First-principles data

| Compound | Case | Theory | Remark | Result |
|---|---|---|---|---|
| an O vacancy near the interface of amorphous SiO2 on amorphous InGaZnO4 (model 2) | 0.5 Å into the amorphous InGaZnO4 from interface 1 | r2SCAN | one site in one model; one charge is only metastable; the glass itself may hold the carrier; includes a wider rearrangement of the stack; the same calculation in HSE06 missed its lab check | thermodynamic transition level ε(0/-2) relative to the valence band maximum of amorphous InGaZnO4 2.36 eV |
| N substituting for O near the a-Al2O3/a-InGaZnO4 interface | z = 6.5 Å into amorphous InGaZnO4, with z = 0 at interface 1 | r2SCAN | one site in one model; the glass itself may hold the carrier; includes a wider rearrangement of the stack; an unsure charge correction; its depth differs with its charge; the same calculation in HSE06 missed its lab check | thermodynamic transition level ε(+5/+3) relative to the valence band maximum of amorphous InGaZnO4 1.16 eV; thermodynamic transition level ε(+5/+2) relative to the valence band maximum of amorphous InGaZnO4 1.18 eV |